Simulation summary

Compound & Symmetry & Case & Method & Result & experiment \\
\hline
KYO2 & P63/mmc, No. 194 & under 10 GPa pressure & PBEsol & elastic stiffness constant C33 201.3 GPa; elastic stiffness constant C44 52.43 GPa; Poisson's ratio (Voigt–Reuss–Hill average) 0.285; v_L (polycrystal) 6.880 km s⁻¹; transverse acoustic velocity v_T in polycrystalline form 3.774 km s⁻¹; θ_D from the mean sound velocity 515.7 K & - \\
Ba4Sn & I4/m, No. 87 & - & HSE06 & elastic stiffness constant C33 34.17 GPa; elastic stiffness constant C44 9.68 GPa; Poisson's ratio (Voigt–Reuss–Hill average) 0.257; v_L (polycrystal) 2.249 km s⁻¹; transverse acoustic velocity v_T in polycrystalline form 1.287 km s⁻¹; θ_D from the mean sound velocity 111.9 K & - \\
ScSiSe3 & P-31m, No. 162 & - & LDA & elastic stiffness constant C33 34.49 GPa; elastic stiffness constant C44 9.14 GPa; Poisson's ratio (Voigt–Reuss–Hill average) 0.244 & - \\
HfTaV2Ge2 & P4mm, No. 99 & - & PBEsol & elastic stiffness constant C33 358.2 GPa; elastic stiffness constant C44 80.94 GPa; Poisson's ratio (Voigt–Reuss–Hill average) 0.347 & - \\
Rb2GeH5F & I4mm & - & HSE06 & elastic stiffness constant C33 23.34 GPa; elastic stiffness constant C44 7.79 GPa; Poisson's ratio (Voigt–Reuss–Hill average) 0.287; v_L (polycrystal) 2.979 km s⁻¹; transverse acoustic velocity v_T in polycrystalline form 1.628 km s⁻¹; θ_D from the mean sound velocity 213.8 K & - \\
PdIr2Si2 & P-3m1, No. 164 & - & HSE06 & elastic stiffness constant C33 213.1 GPa; elastic stiffness constant C44 36.14 GPa; Poisson's ratio (Voigt–Reuss–Hill average) 0.411; v_L (polycrystal) 4.610 km s⁻¹; transverse acoustic velocity v_T in polycrystalline form 1.794 km s⁻¹; θ_D from the mean sound velocity 249.5 K & - \\
V6WPd & I4/mmm, No. 139 & - & r2SCAN & elastic stiffness constant C33 344.0 GPa; elastic stiffness constant C44 71.05 GPa; Poisson's ratio (Voigt–Reuss–Hill average) 0.332; v_L (polycrystal) 6.025 km s⁻¹; transverse acoustic velocity v_T in polycrystalline form 3.022 km s⁻¹; θ_D from the mean sound velocity 422.1 K & - \\
RuRh3Al4 & P4/mmm, No. 123 & - & LDA & elastic stiffness constant C33 402.9 GPa; elastic stiffness constant C44 126.8 GPa; Poisson's ratio (Voigt–Reuss–Hill average) 0.263; v_L (polycrystal) 6.910 km s⁻¹; transverse acoustic velocity v_T in polycrystalline form 3.921 km s⁻¹; θ_D from the mean sound velocity 555.0 K & - \\
SrBi4O6Br2 & I4/mmm, No. 139 & - & r2SCAN+D3(BJ) & elastic stiffness constant C33 35.44 GPa; elastic stiffness constant C44 23.67 GPa; Poisson's ratio (Voigt–Reuss–Hill average) 0.234 & - \\
tin selenide & R-3m, No. 166 & - & r2SCAN+rVV10 & elastic stiffness constant C33 23.62 GPa; elastic stiffness constant C44 13.01 GPa; Poisson's ratio (Voigt–Reuss–Hill average) 0.245 & SnSe (α, Pnma): Poisson's ratio = 0.22 \\
Y4AlS3 & I4/mmm, No. 139 & - & HSE06 & elastic stiffness constant C33 192.6 GPa; elastic stiffness constant C44 36.67 GPa; Poisson's ratio (Voigt–Reuss–Hill average) 0.231; v_L (polycrystal) 5.815 km s⁻¹; transverse acoustic velocity v_T in polycrystalline form 3.439 km s⁻¹; θ_D from the mean sound velocity 401.5 K & - \\
LaHgPb & P63mc, No. 186 & - & r2SCAN & elastic stiffness constant C33 62.37 GPa; elastic stiffness constant C44 27.75 GPa; Poisson's ratio (Voigt–Reuss–Hill average) 0.343; v_L (polycrystal) 2.678 km s⁻¹; transverse acoustic velocity v_T in polycrystalline form 1.310 km s⁻¹; θ_D from the mean sound velocity 142.3 K & - \\
1T-platinum disulfide & - & - & r2SCAN+D3(BJ) & elastic stiffness constant C33 25.56 GPa; elastic stiffness constant C44 26.81 GPa; Poisson's ratio (Voigt–Reuss–Hill average) 0.211 & - \\
BaPbO2 & P4/mmm, No. 123 & at the lattice parameters of BaCaO2 & HISS & elastic stiffness constant C33 232.9 GPa; elastic stiffness constant C44 35.95 GPa; Poisson's ratio (Voigt–Reuss–Hill average) 0.331; v_L (polycrystal) 4.656 km s⁻¹; transverse acoustic velocity v_T in polycrystalline form 2.338 km s⁻¹; θ_D from the mean sound velocity 298.9 K & - \\
CdSiF6 & R-3 & - & r2SCAN & elastic stiffness constant C33 78.23 GPa; elastic stiffness constant C44 43.05 GPa; Poisson's ratio (Voigt–Reuss–Hill average) 0.198; v_L (polycrystal) 3.809 km s⁻¹; transverse acoustic velocity v_T in polycrystalline form 2.338 km s⁻¹; θ_D from the mean sound velocity 333.4 K & - \\
ZnCdSe2 & R3m, No. 160 & - & PBEsol & elastic stiffness constant C33 102.9 GPa; elastic stiffness constant C44 16.14 GPa; Poisson's ratio (Voigt–Reuss–Hill average) 0.346; v_L (polycrystal) 3.880 km s⁻¹; transverse acoustic velocity v_T in polycrystalline form 1.882 km s⁻¹; θ_D from the mean sound velocity 214.7 K & - \\
Ba5Mg6 & P-6m2, No. 187 & - & r2SCAN & elastic stiffness constant C33 36.48 GPa; elastic stiffness constant C44 6.21 GPa; Poisson's ratio (Voigt–Reuss–Hill average) 0.279; v_L (polycrystal) 3.048 km s⁻¹; transverse acoustic velocity v_T in polycrystalline form 1.688 km s⁻¹; θ_D from the mean sound velocity 163.0 K & - \\
ScRuC2 & P4/nmm, No. 129 & - & PBEsol & elastic stiffness constant C33 381.4 GPa; elastic stiffness constant C44 36.96 GPa; Poisson's ratio (Voigt–Reuss–Hill average) 0.374; v_L (polycrystal) 6.824 km s⁻¹; transverse acoustic velocity v_T in polycrystalline form 3.065 km s⁻¹; θ_D from the mean sound velocity 456.1 K & - \\
LaTlSeTe & P-6m2, No. 187 & at the lattice parameters of YTlSeTe & HSE06 & elastic stiffness constant C33 78.75 GPa; elastic stiffness constant C44 27.87 GPa; Poisson's ratio (Voigt–Reuss–Hill average) 0.305; v_L (polycrystal) 3.278 km s⁻¹; transverse acoustic velocity v_T in polycrystalline form 1.736 km s⁻¹; θ_D from the mean sound velocity 182.2 K & - \\
Mg2Hg2SSe3 & P3m1, No. 156 & - & PBEsol & elastic stiffness constant C33 78.24 GPa; elastic stiffness constant C44 11.87 GPa; Poisson's ratio (Voigt–Reuss–Hill average) 0.373; v_L (polycrystal) 3.539 km s⁻¹; transverse acoustic velocity v_T in polycrystalline form 1.591 km s⁻¹; θ_D from the mean sound velocity 178.9 K & - \\
ScPd2Ga4 & R-3m, No. 166 & - & r2SCAN & elastic stiffness constant C33 160.5 GPa; elastic stiffness constant C44 27.21 GPa; Poisson's ratio (Voigt–Reuss–Hill average) 0.361; v_L (polycrystal) 4.569 km s⁻¹; transverse acoustic velocity v_T in polycrystalline form 2.133 km s⁻¹; θ_D from the mean sound velocity 280.0 K & - \\
Cu2GaScO4 & P-3m1 & - & PBEsol & elastic stiffness constant C33 440.7 GPa; elastic stiffness constant C44 22.95 GPa; Poisson's ratio (Voigt–Reuss–Hill average) 0.353; v_L (polycrystal) 6.401 km s⁻¹; transverse acoustic velocity v_T in polycrystalline form 3.054 km s⁻¹; θ_D from the mean sound velocity 449.3 K & - \\
La2PdPtGa4Al8 & I4/mmm, No. 139 & - & PBEsol & elastic stiffness constant C33 163.8 GPa; elastic stiffness constant C44 59.08 GPa; Poisson's ratio (Voigt–Reuss–Hill average) 0.271; v_L (polycrystal) 5.307 km s⁻¹; transverse acoustic velocity v_T in polycrystalline form 2.975 km s⁻¹; θ_D from the mean sound velocity 372.1 K & - \\
BeCd5Te6 & P3m1 & - & PBEsol & elastic stiffness constant C33 84.75 GPa; elastic stiffness constant C44 13.02 GPa; Poisson's ratio (Voigt–Reuss–Hill average) 0.345; v_L (polycrystal) 3.313 km s⁻¹; transverse acoustic velocity v_T in polycrystalline form 1.612 km s⁻¹; θ_D from the mean sound velocity 170.0 K & - \\